Calculated properties

According to HISS, AlInSe2(100) [C2/c] (12.0 Å slab) has a calculated smallest valence-to-conduction band gap at the same k-point of 0.721 eV.
According to r2SCAN+D3(BJ), a Cu atom occupying a Se lattice site (site 1 of 2) in β-SeO2 (1 out of 16) has a ⟨d⟩ from the doped site to its 3 NNs of 1.921 Å and an atomic volume change ΔΩ/Ω0 of -0.031 %.
At the PET-MAD-S 1.6 (machine-learned potential) level, Ta3Hf2Sb4 [Cm] shows an E_form of -0.28 eV/atom.
At the r2SCAN+rVV10 level, GaNi2Ge2(100) [Pmmn] (6.0 Å slab) shows a work function Φ of 4.86 eV.
According to DFT-PBEsol, Pt3Hf2Mg2(10-11) [R-3m] (3.9 Å slab) has a work function Φ of 3.28 eV.
At the vdW-DF level, a (001) surface slab of NaP (thickness of about 10 Å, with substitution of the outermost Na by Cs) shows an ionisation energy of 0.90 eV.
At the DFT-r2SCAN level, In3AlP2As2 [Amm2] shows a calculated largest spacing between adjacent energy levels near the Fermi level of 1.000 eV and a calculated HOMO-LUMO gap of 1.000 eV.
At the r2SCAN+D3(BJ) level, a sheet of In2Ga2S3Se [Cm] (1 layer) shows an E_form of -0.69 eV/atom.